Computed values

[r2SCAN+rVV10] GaMo3Te3 in P-3: ΔEf = -0.21 eV/atom
[r2SCAN+rVV10] ZnBe3Se4 in Amm2: density ρ = 4.61 g/cm³, decomposition energy (negative if stable) = 29 meV/atom, cohesive energy = 3.90 eV/atom
[r2SCAN+U] Mn5O8 in C2/m, (100) surface, on: cation: Ead of H2O on a metal(loid) cation = -0.95 eV, Ead of NH3 on a metal(loid) cation = -1.01 eV, relative energy of adsorption ΔEad(H2O) − ΔEad(NH3) at a surface metal or metalloid ion = 0.06 eV
[DFT (r2SCAN)] Ba7InV16O40(SeO3)8 in Pmn2_1: volume = 14.1 Å^3/atom
[hybrid DFT (HSE06)] Li2CuAlSiS5 in C2221: net magnetization = 0.00 μ_B/atom
[r2SCAN+D4] Cd2SbBr2 in P2_1/c: decomposition energy (negative if stable) = 41 meV/atom
[DFT (r2SCAN)] Zr15N16 in P-1, dilute O impurity: E_sol(O_N) = -3.07 eV, solution energy of O on the N site at saturation = 1.15 eV, O_N defect relaxation volume ΔV_rel = -0.3 Å³
[DFT (r2SCAN)] La3Mg2Ag4As6 in P31m: density ρ = 6.30 g/cm³, decomposition energy (negative if stable) = 20 meV/atom, cohesive energy = 3.83 eV/atom, electronic DOS g(EF) = 0.34 per eV per atom
[r2SCAN0] ScTaSi2O8 in I-4m2: net magnetization = 0.00 μ_B/atom
[r2SCAN+rVV10] La2BiN in R-3m: density ρ = 8.24 g/cm³, decomposition energy (negative if stable) = 305 meV/atom, cohesive energy = 5.17 eV/atom, electronic DOS g(EF) = 0.69 per eV per atom
[an optimally tuned hybrid (PBE-based, with a spin-orbit correction)] Lu2HfS5 in P-1: calculated smallest vertical gap minus fundamental gap at the optimally tuned hybrid level = 0.24 eV
[DFT (r2SCAN)] Li2Ba4Si4O12Te in I-42m, (101) surface: ionization potential (IP) = 4.00 eV
[r2SCAN+rVV10] Nb2WMo2O14 in Cm: density ρ = 5.20 g/cm³, decomposition energy (negative if stable) = 27 meV/atom, cohesive energy = 6.31 eV/atom
[DFT (r2SCAN)] K3Na2Au3Hf4O12 in C2/m: G = 42 GPa, elastic modulus (E) = 109 GPa
[DFT (r2SCAN)] Re4MnC3 in P-6m2: volume = 10.8 Å^3/atom
[DFT (r2SCAN)] Cu2BeGeSe4 in I-42m: G = 35 GPa, elastic modulus (E) = 90 GPa
[RPBE] NiPt3Al6 in P3m1, (01-12) surface: E_ads(C) from RPBE = 3.12 eV, E_ads(O) from RPBE = -0.63 eV, ΔE_C* − ΔE_O* (RPBE) = 3.75 eV
[DFT (r2SCAN)] NaNi2Pt4Au3 in R-3m: B0 = 155 GPa
[DFT (r2SCAN)] Zr3Sn in Pm-3m, (221) surface: specific surface energy = 1.64 J m⁻²
[DFT (r2SCAN)] Hf12Al4C9 in C2/m: net magnetization = 0.00 μ_B/atom
[r2SCAN+rVV10] Y2Mg2Si2Te in P6_3/mmc: B0 = 64 GPa
[DFT (r2SCAN)] Y2ZrN3 in I4/mmm: G = 144 GPa, elastic modulus (E) = 345 GPa
[the study of doping limits (r2SCAN+rVV10, against HSE06's band edges)] Pr2SeS2 in I-42d: upper limit of the Fermi level under n-type doping, measured down from the CBM = -0.24 eV, p-type pinning energy relative to the VBM = 1.38 eV
[r2SCAN+rVV10] Cu3VTe4 in P-42m: B0 = 27 GPa